- Mg2SeTe (P3m1): r2SCAN meta-GGA single-crystal elastic constant C33 69.03 GPa, single-crystal elastic constant C44 13.51 GPa, VRH Poisson's ratio 0.340, polycrystalline longitudinal elastic wave velocity v_l 4.209 km/s, transverse sound velocity v_t of the polycrystalline aggregate 2.071 km/s, Debye temperature from elastic constants 223.3 K
- Ag4 Sn1 (I4/m): DFT (PBEsol) single-crystal elastic constant C33 125.5 GPa, single-crystal elastic constant C44 39.16 GPa, VRH Poisson's ratio 0.383, polycrystalline longitudinal elastic wave velocity v_l 3.704 km/s, transverse sound velocity v_t of the polycrystalline aggregate 1.616 km/s, Debye temperature from elastic constants 208.0 K
- Ag2 Mg1 S4 Si1 (I-42m): DFT (PBEsol) single-crystal elastic constant C33 83.93 GPa, single-crystal elastic constant C44 23.44 GPa, VRH Poisson's ratio 0.379, polycrystalline longitudinal elastic wave velocity v_l 4.849 km/s, transverse sound velocity v_t of the polycrystalline aggregate 2.142 km/s, Debye temperature from elastic constants 260.5 K
- Ag1 Ca1 Cu2 Zn2 (P-3m1): HSE03 single-crystal elastic constant C33 70.60 GPa, single-crystal elastic constant C44 26.05 GPa, VRH Poisson's ratio 0.271, polycrystalline longitudinal elastic wave velocity v_l 4.037 km/s, transverse sound velocity v_t of the polycrystalline aggregate 2.262 km/s, Debye temperature from elastic constants 286.2 K
- Ge1 O1 Sc2 (P63/mmc): HSE06 hybrid DFT single-crystal elastic constant C33 248.3 GPa, single-crystal elastic constant C44 94.88 GPa, VRH Poisson's ratio 0.236, polycrystalline longitudinal elastic wave velocity v_l 6.900 km/s, transverse sound velocity v_t of the polycrystalline aggregate 4.053 km/s, Debye temperature from elastic constants 543.6 K
- Ge1 Si3 Sn2 (P3m1): DFT-LDA single-crystal elastic constant C33 149.1 GPa, single-crystal elastic constant C44 42.05 GPa, VRH Poisson's ratio 0.228, empirical Vickers hardness estimate 7.040 GPa, polycrystalline longitudinal elastic wave velocity v_l 5.405 km/s, transverse sound velocity v_t of the polycrystalline aggregate 3.209 km/s
- SrNiSeO6 (P312): HISS+SOC single-crystal elastic constant C33 175.0 GPa, single-crystal elastic constant C44 52.09 GPa, VRH Poisson's ratio 0.280, polycrystalline longitudinal elastic wave velocity v_l 6.753 km/s, transverse sound velocity v_t of the polycrystalline aggregate 3.733 km/s, Debye temperature from elastic constants 542.0 K
- Al1 Ga1 O3 (R3c): DFT (PBEsol) single-crystal elastic constant C33 391.9 GPa, single-crystal elastic constant C44 109.1 GPa, VRH Poisson's ratio 0.273, polycrystalline longitudinal elastic wave velocity v_l 8.640 km/s, transverse sound velocity v_t of the polycrystalline aggregate 4.828 km/s, Debye temperature from elastic constants 766.1 K
- Cu1 Hg1 Na1 S4 Sn1 (I-4): DFT (PBEsol) single-crystal elastic constant C33 62.22 GPa, single-crystal elastic constant C44 21.62 GPa, VRH Poisson's ratio 0.369, polycrystalline longitudinal elastic wave velocity v_l 3.924 km/s, transverse sound velocity v_t of the polycrystalline aggregate 1.788 km/s, Debye temperature from elastic constants 209.7 K
- Ba1 Br1 N1 Sr1 (R-3m): DFT (PBEsol) single-crystal elastic constant C33 87.53 GPa, single-crystal elastic constant C44 24.86 GPa, VRH Poisson's ratio 0.279, polycrystalline longitudinal elastic wave velocity v_l 3.914 km/s, transverse sound velocity v_t of the polycrystalline aggregate 2.166 km/s, Debye temperature from elastic constants 243.0 K
- Ba1 O8 Ti1 V2 (P-3m1): DFT (PBEsol) single-crystal elastic constant C33 101.5 GPa, single-crystal elastic constant C44 29.79 GPa, VRH Poisson's ratio 0.307, polycrystalline longitudinal elastic wave velocity v_l 5.678 km/s, transverse sound velocity v_t of the polycrystalline aggregate 2.996 km/s, Debye temperature from elastic constants 401.4 K
- Ag2 Ba1 Ga2 (I4/mmm): WC single-crystal elastic constant C33 89.85 GPa, single-crystal elastic constant C44 24.08 GPa, VRH Poisson's ratio 0.341, polycrystalline longitudinal elastic wave velocity v_l 3.562 km/s, transverse sound velocity v_t of the polycrystalline aggregate 1.750 km/s, Debye temperature from elastic constants 206.0 K